Simulation summary

W3Eu2O12(010) slab [C2/c, No. 15], 4 O termination above 2 O / r²SCAN / surface energy γ: 0.50 J m-2
SiSeS [C2/m, No. 12], Al incorporated on the Si sublattice, defect formation energy minimized over growth conditions / r2SCAN+rVV10 with HSE06 band edges (remark: further charges may be stable) / formation energy in the 0 charge state with the Fermi level at the valence band maximum: 0.82 eV / formation energy in the -1 charge state with the Fermi level at the valence band maximum: 1.87 eV
gamma-MoCuO4(010) slab, O termination above O, Cu, MoO and O, from the bulk band edges / HSE / electron affinity (EA): 4.63 eV
NiW2B2(001) slab [Immm, No. 71], W termination above W / r²SCAN / electron work function: 4.82 eV
Mg0.875Cr0.125S [Fm-3m, No. 225], random alloy / r²SCAN / formation enthalpy: -1.56 eV per atom
Nb3TeI7 [P3m1], interstitial H, in equilibrium with the phases into which the crystal would decompose / r2SCAN+rVV10 with HSE06 band edges / formation energy in the +1 charge state with the Fermi level at the valence band maximum: 0.74 eV / formation energy in the 0 charge state with the Fermi level at the valence band maximum: 1.33 eV / formation energy in the -1 charge state with the Fermi level at the valence band maximum: 2.51 eV
Ru2LaGe2(101) slab [I4/mmm, No. 139], half a layer of La termination above Ru / r²SCAN / electron work function: 3.39 eV
Cu2Ga2TeSe3 [C2], (110) surface, ending in Cu over Se, from the bulk band edges / r²SCAN / valence band maximum below the vacuum level: 4.85 eV
V4MoFe [P4/mmm], (001) surface, ending in Fe over V and, on the other side, ending in V over V and Mo / r²SCAN / mean specific surface energy: 2.81 J m-2 / tensile surface stress averaged over both faces and all in-plane directions: 1.0 N/m
NbO2 [I41/a], (100) surface, ending in O over O and Nb, from the bulk band edges / r²SCAN / valence band maximum below the vacuum level: 5.17 eV
Y6Zn23 [Fm-3m], (110) surface, ending in half a plane of Zn over 2 Y / r²SCAN / electron work function: 3.64 eV
wurtzite GaAs [P6_3mc, No. 186], Se incorporated on the As sublattice / HSE / E(+1/0) - E_VBM: 1.34 eV / E_CBM - E(+1/0): 0.00 eV; vs measured: GaAs (F-43m): defect level below the conduction band 0.006 eV (for Se, donor, on As site)
alpha-quartz SiO2 [P3_221, No. 154], Al–Hf defect pair (Al_Si–Hf_Si) / r²SCAN (remark: the host may rearrange around Al_Si–Hf_Si(+1)) / binding energy Eb (Al_Si[+1] + Hf_Si[0] ⇌ (Al_Si–Hf_Si)[+1], energy released on pairing): -0.18 eV
YAB (YAl3B4O12), N incorporated on the O sublattice, crystallographic site 9e, x/a = 0.41, y/b = 0, z/c = 0.5 / r2SCAN with HSE06 band edges (remark: further charges may be stable) / full width at half maximum of the emission band at room temperature for electron capture at charge 0: 0.93 eV
rutile PdO2(310) slab, O termination above half a layer of Pd, O, O, O and 2 Pd / r²SCAN / electron work function: 7.04 eV
Ca2CoIrO6 [P21/c], (010) surface, ending in O over O, pattern: 1 of 2 that end so, from the bulk band edges / HSE / electron affinity (EA): 5.25 eV
TiHf7O16 [P1, No. 1], O self-interstitial / r2SCAN with HSE06 band edges (remark: further charges may be stable) / N_unpaired (q = +1): 1 / N_unpaired (q = 0): 0.00 / N_unpaired (q = -2): 0.00
IrSrBa2O6 [C2/m, No. 12], neutral Ir vacancy defect, Ir-rich chemical potentials / r²SCAN / defect formation enthalpy ΔHf: 8.87 eV
AgF(10-10) slab [P6_3/mmc, No. 194], Ag termination above 2 F, from the bulk band edges / HSE / valence band maximum below the vacuum level: 7.03 eV
ZnMgSe2 [I-42d, No. 122], H at an interstitial site / HSE / E(+1/−1) - E_VBM: 1.85 eV / E_CBM - E(+1/−1): 1.21 eV
ZrS2 [P6_3mc, No. 186], Zr vacancy defect / r2SCAN+rVV10 with HSE06 band edges / full width at half maximum of the emission band at room temperature for electron capture at charge -1: 0.32 eV
(Ta0.875Nb0.125)2O5 [C2/c, No. 15], random alloy / HSE / theoretical band gap including spin-orbit coupling: 4.50 eV / theoretical smallest valence-to-conduction band separation at the same k-point: 4.85 eV / theoretical bowing parameter b of the energy gap: 1.33 eV / SOC-corrected bandgap bowing parameter: 1.22 eV
WCoB [Pnma], (001) surface, ending in Co over B / r²SCAN / Co surface-atom displacement along the outward normal, referenced to the slab center: -0.14 angstrom
α-Ta2C(01-11) slab, Ta termination above C / r²SCAN / electron work function: 4.46 eV